First-principles data

Pb8S3Se5 [Pm], (001)-plane biaxial strain: +1.6%, cell clamped out of plane by rev-vdW-DF2 → m_h* (harmonic average over directions) 0.160 m_0, strain energy E_s 5.163 meV atom⁻¹, average in-plane stress (σ_xx + σ_yy)/2 (tensile > 0) 1.785 GPa
CSi7 [R3], (0001) in-plane biaxial strain of -0.8% by DFT (PBEsol) → average volume per atom 15.4 Å^3/atom
HfSi3C2Ge2 [P3m1], at 15 GPa by DFT (PBEsol) → average volume per atom 13.3 Å^3/atom
Cu3Au-type MnNi3 by DFT-LDA → net magnetization 1.02 μ_B/atom [experiment: saturation moment per atom 1.1 μB (Cu3Au(L1_2) type, ordered, extrapolated to 0 K, highest reported value)]
Zn2SnGeO6 [R3] by DFT-LDA → calculated electronic band gap 1.97 eV
CdCu3O4 [P3m1] by PW91 (remark: doubtful) → E_form -0.61 eV atom⁻¹
Cs2SnBr6 (cesium hexabromostannate) [Fm-3m], in the unit cell of Cs2SnI6 by DFT-LDA → calculated electronic band gap 1.48 eV
CsCl-type cesium bromide [Pm-3m] by DFT (r2SCAN) → melting temperature 732.5 K [experiment: melting point 636 °C (simple cubic)]
LiAlS2 (lithium aluminum disulfide) [P3m1], (0001) in-plane biaxial strain of +3% by WC → strain energy E_s 10.58 meV atom⁻¹, average in-plane stress (σ_xx + σ_yy)/2 (tensile > 0) 2.927 GPa
Cd4PTe2Br [Pmm2], +0.8% uniaxial strain along [100] by PET-OMat-S+D3(BJ) (machine-learned potential) → average volume per atom 32.3 Å^3/atom
cotunnite HfO2 [Pnma], -1% biaxial strain in the (010) plane by DFT (PBE) → calculated lowest direct bandgap 3.580 eV [experiment: unstrained HfO2 (phase not stated): smallest direct gap 5.9 eV]
CuMnV2S7 [C2] by DFT (PBE) → electronic density of states near the Fermi level (within about 0.4 eV) 0.527 states/eV per atom, spin polarisation near the Fermi level 14.97 %, maximum local spin moment 3.030 μB
TiSnSe4 [Imma] by DFT (r2SCAN) → lattice constant a 7.263 Å, length of lattice vector b 7.732 Å, unit-cell edge length c 10.81 Å, density 5.280 g/cm3, average nearest-neighbour interatomic distance 2.606 Å
BaSrTi2O6 [Pmm2], +0.75% uniaxial strain along [100] by vdW-DF-cx → average volume per atom 12.4 Å^3/atom
HfZrO3S [Pmm2] by DFT (PBE) (remark: doubtful: it relaxed to a cell whose proportions differ from the given one's by over 8%) → calculated lowest direct bandgap 2.107 eV
SnSiGe2O8 [P2/m], +3.38% shear strain between [001] and [010] by DFT-LDA → m_h* (harmonic average over directions) 1.425 m_0, strain energy E_s 5.043 meV atom⁻¹, shear stress τ 5.109 GPa